PBE gives a (110)-oriented film of InP (~10 Å thick, outermost In replaced by B) a theoretical Eg of 0.00 eV.

HSE06 predicts that the (11-20) surface of SnSi5 (P3m1) (7.9 Å film, hydrogen-capped) has a theoretical Eg of 1.82 eV.